First-principles data

According to DFT-PBEsol, Be4MgSSe4 (R3m) has a volume of 18 Å^3/atom.